Computed values

Q: What does RPBE//rev-vdW-DF2 give for the surface step CH$_{2}$CHCCH$_{2}$O* + O* → CHCHCCH$_{2}$O* + OH* on the (10$\bar{1}$5) face of ruthenium (remark: not checked against measurements)?
A: The ΔE of reaction with adsorbates at infinite separation is 0.05 eV.

Q: What does rev-vdW-DF2//r²SCAN+rVV10 give for the reaction C2F3O2* + H* → CF3COOH at a full inhibitor layer of CF3COOH (bound by CF3COOH + NH2* → C2O2F3* + NH3; 3.4 per nm²) on NH$_{2}$/NH-terminated amorphous Si$_{3}$N$_{4}$ (4.3 NH$_{2}$/nm², 4.3 NH/nm²) (1.16 nm² cell) (remark: r2SCAN+rVV10 missed its lab check on layers' densities and losses; its edge-sharing tetrahedra may be unusually reactive; one patch of a glass that a learned potential made; the slab has a lower form)?
A: The overall reaction energy to the desorbed, non-interacting products is 3.49 eV.

Task: estimate the RPBE//r²SCAN+rVV10 result for the reaction Et2S2 → C2H5S* + C2H5S* (Et2S2 = diethyl disulfide) on clean TiN(100) surface (1.16 nm² cell) (remark: not checked against measurements).
Answer: reaction energy to the adsorbed products relative to the separated reactants (annealed surface) -1.29 eV

Q: What does rev-vdW-DF2 on r²SCAN+rVV10 geometries give for the reaction Hf-O + CH3OH → Hf-OCH3 + H-O of one molecule with one Hf-O bond in a-HfO$_{2}$ (at one 2.2 Å bond picked as typical, with the attacked Hf bonded to 8 O, and the leaving O to 3 Hf at angles of 103° and 144° to the bond) (remark: the same calculation in r2SCAN+rVV10 missed its lab check on reaction energies; a learned potential made the glass; other bonds change too; the search is unsure in glasses with a metal; the attacked bond doesn't fully break)?
A: The Δ$_{r}$E relative to the infinitely separated molecule and glass, negative if exoergic is 3.48 eV.

Task: estimate the rev-vdW-DF2 result for the reaction CH3N(CH3)CH2CHN(C)CH3* → CH3N(CH2)CH2CHN(C)CH3* + H* on Al/Co-terminated CoAl(110) (remark: not checked against measurements).
Answer: ΔE of reaction with adsorbates at infinite separation -0.36 eV

Q: What does rev-vdW-DF2 give for the reaction cyclo[CH(CH2CH3)CH2CH2CH2CH2CH2]* → cyclo[C(CH2CH3)CH2CH2CH2CH2CH2]* + H* on Mo(110) (remark: not checked against measurements)?
A: The ΔE of reaction with adsorbates at infinite separation is -0.09 eV.

Task: estimate the r²SCAN+rVV10//rev-vdW-DF2 result for the reaction SiH2Cl* → SiH2* + Cl* on Cu(111) (remark: not checked against measurements).
Answer: ΔE of reaction with adsorbates at infinite separation -0.17 eV

Task: estimate the optB88-vdW//r²SCAN+rVV10 result for the reaction MoCl5 → MoCl4* + Cl* at a full inhibitor layer of butanethiol (bound by BuSH + OH* → C4H9S* + H2O; 4.1 per nm²), less one molecule per cell, on amorphous MoO$_{3}$, OH coverage 4.1 nm⁻² (native MoOx model) (1.46 nm² cell) (remark: not checked against measurements; a product has no bond to the surface, and might desorb; a surface atom is drawn up, over an unknown barrier; may be too low, as electrons probably enter the slab's coarsely sampled conduction band; one patch of a glass that a learned potential made).
Answer: reaction energy before product desorption, relative to the separated reactants -1.81 eV

Task: estimate the optB88-vdW//rev-vdW-DF2 result for the decomposition of chemisorbed or physisorbed CH$_{3}$CH(CH$_{3}$)NCH to surface-bound CH$_{3}$C(CH$_{3}$)NCH and H on Ni/Si-terminated NiSi(111) (remark: not checked against measurements).
Answer: ΔE of reaction with adsorbates at infinite separation -0.07 eV

Q: What does optB88-vdW//rev-vdW-DF2 give for the formation of SiOC(CH$_{3}$)(CHC(CH$_{3}$)(O))* and I* from SiIOC(CH$_{3}$)(CHC(CH$_{3}$)(O))* on MnP-structured RhSi(011) terminated by Si atoms (axes chosen so that b < a < c) (remark: not checked against measurements)?
A: The ΔE of reaction with adsorbates at infinite separation is 0.49 eV.

Q: What does ωB97M-V//r²SCAN+rVV10 give for the ligand transfer F* + SiCl2(CH3)2 → Cl* + SiFCl(CH3)2, which hands Cl to a top Mg atom (originally bonded to 5 F) on MgF2(110) (1.58 nm² cell) (remark: not checked against measurements; the ligand ends on another atom)?
A: The overall reaction energy, separated reactants to separated products is -0.13 eV and the product desorption energy is 0.83 eV.

Task: estimate the optB88-vdW//rev-vdW-DF2 result for N(CH$_{3}$)$_{2}$ transfer from Al(N(CH$_{3}$)$_{2}$)3I* to the Al-terminated Al$_{3}$Ti(110) surface to give Al(N(CH$_{3}$)$_{2}$)2I* and N(CH$_{3}$)$_{2}$* (remark: this method puts whole depositions too far uphill).
Answer: ΔE of reaction with adsorbates at infinite separation -0.95 eV

Task: estimate the r²SCAN+rVV10//rev-vdW-DF2 result for the reaction Co(cyclo[C(CHCH3)CHCHCHCH])(EtCp)* → Co(EtCp)* + cyclo[C(CHCH3)CHCHCHCH]* on Co(0001) (remark: this method puts whole depositions too far uphill; its magnetic state may differ from rev-vdW-DF2's).
Answer: ΔE of reaction with adsorbates at infinite separation -0.45 eV

Task: estimate the r²SCAN+rVV10 result for the etch step (*O)SiF3 + HBr(g) → *OH + SiBrF3(g) (HBr breaking the last Si-O back bond; once the site has reacted with 2 HF) on α-cristobalite SiO$_{2}$(101) surface with 4.9 single silanols/nm² (1.63 nm² cell) (remark: not checked against measurements).
Answer: overall reaction energy (isolated reactants to isolated products) 0.46 eV, energy change on forming the adsorbed products from the separated reactants 0.04 eV and desorption energy of the gas-phase product 0.42 eV

Task: estimate the RPBE//rev-vdW-DF2 result for the reaction CHNH* → HCN* + H* on Sc/Si-terminated ScSi(010) (axes c < a < b) (remark: not checked against measurements).
Answer: ΔE of reaction with adsorbates at infinite separation -0.19 eV

Task: estimate the rev-vdW-DF2 result for the reaction BC* → B* + C* on Si-terminated tetragonal WSi2(112) (remark: not checked against measurements; an adsorbed atom has sunk below the surface; the surface itself rearranges).
Answer: ΔE of reaction with adsorbates at infinite separation 0.84 eV

Task: estimate the r²SCAN+rVV10//rev-vdW-DF2 result for the reaction C2H6* → C2H5* + H* on Pt(111) (remark: not checked against measurements).
Answer: ΔE of reaction with adsorbates at infinite separation -0.37 eV

Q: What does optB88-vdW//rev-vdW-DF2 give for Al–N(CH$_{3}$)$_{2}$ bond scission in Al(N(CH$_{3}$)$_{2}$)2F* yielding Al(N(CH$_{3}$)$_{2}$)F* and N(CH$_{3}$)$_{2}$* on the Al/Ir-terminated IrAl(110) slab (remark: this method puts whole depositions too far uphill)?
A: The ΔE of reaction with adsorbates at infinite separation is 0.30 eV.

Q: What does rev-vdW-DF2//r²SCAN+rVV10 give for the reaction SiH2(g) → SiH2* (addition to dangling bonds; the Si atom bridges the two sites) at two neighbouring top atoms (bare Si and bare Si) on otherwise H-covered 4H-SiC(0001) (0.98 nm² cell) (remark: not checked against measurements; a structure isn't fully relaxed; its electronic state is in doubt)?
A: The energy change on going from the separated reactants to the product is -4.18 eV.

Task: estimate the optB88-vdW//rev-vdW-DF2 result for the reaction SiHOCH(CH2N(CH3)2)(CH3)* → SiOCH(CH2N(CH3)2)(CH3)* + H* on Si-terminated NiSi2(111) (remark: not checked against measurements).
Answer: ΔE of reaction with adsorbates at infinite separation -0.11 eV

Q: What does rev-vdW-DF2//r²SCAN+rVV10 give for the reaction [C2H5O]* + HfCl4 → Cl* + [C2H5O]HfCl3 at a full inhibitor layer of ethanol (bound by EtOH + OH* → C2H5O* + H2O; 5.6 per nm²) on Cu$_{2}$O(100) with 5.6 bridging OH/nm² (model of native copper oxide) (1.43 nm² cell) (remark: not checked against measurements; other bonds change too)?
A: The reaction energy before product desorption, relative to the separated reactants is -1.04 eV.

Q: What does RPBE//rev-vdW-DF2 give for hydrogenation of the surface acac ligand to Hacac* by H$_{2}$O*, leaving OH*, on Ir(211) (Hacac: acetylacetone (enol), acac: acetylacetonate) (remark: not checked against measurements)?
A: The ΔE of reaction with adsorbates at infinite separation is 0.02 eV.

Q: What does RPBE//r²SCAN+rVV10 give for the reaction SiH2CH3* + H* → SiH2* + CH4(g) (elimination from an adsorbed fragment; the group's CH3 leaves with the other site's H) at two neighbouring atoms of a step's edge (Si-SiH2CH3 and Si-H) on Si(001)-(2×1):H surface with SB steps of the nonrebonded type, bare only at the reaction site (4.73 nm² cell) (remark: not checked against measurements; the path's product lies well above the lowest)?
A: The energy change of reaction, final state = separated products is 1.73 eV, the ΔE$_{rxn}$ (adsorbed products, before desorption) is 1.80 eV and the desorption energy of the gaseous product is -0.07 eV.

Q: What does r²SCAN+rVV10 give for the reaction [C4H9S]* + MoCl5 → Cl* + [C4H9S]MoCl4 at a full inhibitor layer of butanethiol (bound by BuSH + OH* → C4H9S* + H2O; 5.7 per nm²) on wz-CoO(0001) with 5.7 bridging OH nm⁻², as a model of the native oxide on cobalt (1.40 nm² cell) (remark: not checked against measurements; other bonds change too; the separated products may be too high)?
A: The overall reaction energy, separated reactants to separated products is -0.36 eV.